Computed values

formula, space group, functional, unit cell dimension a [Å], length of lattice vector c [Å], measured
hexagonal Mn5Si3, P6_3/mcm, LAK, 7.073, 4.895, "a = 6.898, c = 4.802 Å (hexagonal D8_8)"